Calculated properties

In-Ga-Zn oxide (amorphous, 1:2:1 metal atomic ratio), O atom (bonded to 1 In, 1 Ga and 1 Zn at 1.81 to 2.06 Å), melt-quench model no. 6, without defects / LAK on r2SCAN geometries (remark: such values missed their lab check; a learned potential made the glass; the sign means little, as η is near 1) / nuclear quadrupole coupling constant C_Q of ¹⁷O -4.59 MHz
amorphous indium gallium oxide with an atomic In:Ga ratio of 2:1, O atom (of a hydroxyl; neighbours Ga at 1.87 Å (which has 5 O), In at 2.16 Å (6 O); H at 0.994 Å; 0.99 Å from the defect) at interstitial H (charge -1; as a hydroxyl; nearest metals Ga at 2.4 Å, In at 2.6 Å, Ga at 2.8 Å, In at 3.0 Å and In at 3.1 Å) / r²SCAN (remark: such values missed their lab check; a learned potential made the glass; metals trap two of the electrons, and in HSE06 such forms are almost never as stable as charge +1) / nuclear quadrupole coupling constant C_Q of ¹⁷O -5.03 MHz / quadrupole asymmetry parameter η 0.83
In-Ga-Zn oxide (amorphous, 3:2:1 metal atomic ratio), O atom (bonded to 3 In and 1 Ga; 2.81 Å from the defect) at an O vacancy (charge +2; the missing O was bonded to 2 In and 1 Ga; nearest metals Ga at 2.1 Å, In at 2.4 Å, In at 2.4 Å, In at 3.5 Å and Ga at 3.7 Å) / HSE06 on r2SCAN geometries (remark: such values missed their lab check; a learned potential made the glass; the sign means little, as η is near 1) / nuclear quadrupole coupling constant C_Q of ¹⁷O 2.50 MHz
Ga₂O₃ (amorphous), O atom (bonded to 3 Ga at 1.82 to 2.00 Å), melt-quench model no. 5, without defects / r2SCAN with semicore states (remark: such values missed their lab check; a learned potential made the glass) / nuclear quadrupole coupling constant C_Q of ¹⁷O 5.99 MHz